Calculated properties

Sc3Zn2Ga (P4/mmm); r2SCAN+D3(BJ)+SOC; N(E) within ~0.4 eV of EF 0.642 states/eV per atom